Calculated properties

We ran DFT-r2SCAN on tetragonal (P42/nmc) Hf0.5Zr0.5O2:Ca with Ca at a cation-site fraction of 6.25% and compensating V_O at an O-site fraction of 3.12% (coherent with the (001) plane of the polar phase at 0% biaxial strain, in its own most stable orientation, one SQS supercell (Hf15Zr15Ca2O62)) (remark: not checked against measurements; the tetragonal cell is distorted, and is tetragonal only on average) and found that its direction-averaged optical permittivity is 4.75.
We ran DFT-r2SCAN on polar orthorhombic (Pca21) Hf0.5Zr0.5O2 with S on 6.25% of the anion sites (fully relaxed, single Hf16Zr16O60S4 SQS) (remark: not checked against measurements) and found that its direction-averaged optical permittivity is 5.29.
When tetragonal (P42/nmc) ZrO2:Er with Er at a cation-site fraction of 6.25% and compensating V_O at an O-site fraction of 1.56% (coherent with the (111) plane of the polar phase at -2% biaxial strain, in its own most stable orientation, one SQS supercell (Zr30Er2O63)) is calculated with DFT-r2SCAN (remark: not checked against measurements; the tetragonal cell is distorted, and is tetragonal only on average), the direction-averaged optical permittivity is 4.98.
We ran DFT (LDA) on tetragonal (P42/nmc) ZrO2:Mg with Mg at a cation-site fraction of 3.12% and compensating V_O at an O-site fraction of 1.56% (coherent with the (111) plane of the polar phase at -2% biaxial strain, in its own most stable orientation, one SQS supercell (Zr31MgO63)) (remark: not checked against measurements) and found that its direction-averaged optical permittivity is 5.51.
When La/Nb co-doped tetragonal Hf0.5Zr0.5O2 (P42/nmc) with 12.5% La and 12.5% Nb on the cation sites (fully relaxed, single Hf12Zr12La4Nb4O64 SQS) is calculated with DFT-r2SCAN (remark: not checked against measurements; the tetragonal cell is distorted, and is tetragonal only on average), the direction-averaged optical permittivity is 4.96.
We ran r2SCAN+rVV10 on tetragonal (P42/nmc) ZrO2:Al with Al at a cation-site fraction of 6.25% and compensating V_O at an O-site fraction of 1.56% (coherent with the (001) plane of the polar phase at -3% biaxial strain, in its own most stable orientation, one SQS supercell (Zr30Al2O63)) (remark: not checked against measurements) and found that its direction-averaged optical permittivity is 4.96.
We ran r2SCAN+rVV10 on Hf0.5Zr0.5O2:Dy (6.25 cat%) in the monoclinic P21/c phase with compensating V_O on 1.56% of sites (fully relaxed, single Hf15Zr15Dy2O63 SQS) (remark: not checked against measurements) and found that its direction-averaged optical permittivity is 4.65.
We ran r2SCAN+rVV10 on tetragonal P42/nmc ZrO2 with Ce substituting 12.5% of the cations (coherent with the (001) plane of the polar phase at -2% biaxial strain, in its own most stable orientation, one SQS supercell (Zr28Ce4O64)) (remark: not checked against measurements) and found that its direction-averaged optical permittivity is 5.36.